PBE+D3(BJ) run on CdMgBr2I2 (Pmm2), +3.6% shear strain between [010] and [001] finished: energy relative to the unstrained cell = 1.005 meV/atom, shear stress = 0.249 GPa